Calculated properties

tetragonal Al₃CoRh₂ [P4/mmm], neutral Al vacancy defect (Vac_Al) (14-fold site), 24-atom cell
functional: OFR2
density of states N(E) averaged over approximately E_F ± 0.4 eV: 0.291 states/eV per atom
net spin magnetization integrated over the cell: 0.011 Bohr magnetons
maximum local spin moment: 0.004 Bohr magnetons

tetragonal BiAu₅Mg [P4/mmm], neutral native Au interstitial (Auᵢ), 28-atom cell
functional: HSE03
density of states N(E) averaged over approximately E_F ± 0.4 eV: 0.294 states/eV per atom